DFT results

RPBE-D3//r2SCAN+rVV10 predicts that Ga(NEt2)3 adsorbed on hydroxylated α-Al2O3(0001), with 15.3 bridging OH per nm² (coverage 0.73 × 10¹⁴ cm⁻², molecular state) (remark: not checked against measurements; counts from the monomer, though the vapour can be largely dimers; a bond of the surface opens) has an E_ads (negative for stable adsorption) of -1.29 eV.